First-principles data

1. single-layer HfOI₂ with the NbOI₂-type structure, paraelectric phase, fully relaxed: r²SCAN+rVV10 (remark: not checked against measurements; it has no polar well) energy relative to the polar form 0.0 meV per 8-atom cell
2. 2D NbOClBr (NbOI₂ prototype), Cl top / Br bottom, nonpolar reference, at the polar phase's lattice: r²SCAN+rVV10 (remark: not checked against measurements) energy relative to the polar form 32.69 meV per 8-atom cell
3. NbOI₂-type TaOBrI monolayer, Br/I bridge-ordered, metals dimerized across Br, nonpolar reference, at the polar phase's lattice: GGA-PBEsol (remark: not checked against measurements; it has no polar well) energy relative to the polar form 0.0 meV per 8-atom cell